formula	space group	case	functional	result
BaLaZn2Si2	P-3m1	-2% biaxial strain in the (0001) plane	sX-LDA	computed band gap 0.00 eV
InSeO3F	P2_1/m	-	HSEsol+SOC	volume 14.6 Å³ per atom
BaCuSn3	I4mm	+0.5% biaxial strain in the (100) plane	r2SCAN meta-GGA	lowest optical phonon at the zone centre (negative if imaginary) 66.70 cm⁻¹
Sb2AsS2	C2/m	at 2 GPa	rVV10	density of states within about 0.2 eV of the Fermi level 0.017 states/eV per atom